We ran LDA on CsIn2NbTe4 in I-42m and found that its electron effective mass m* is 0.77 m0.

We ran TPSS on RbH$_{2}$PO$_{3}$S in Cm, monoclinic and found that its electron effective mass m* is 0.45 m0.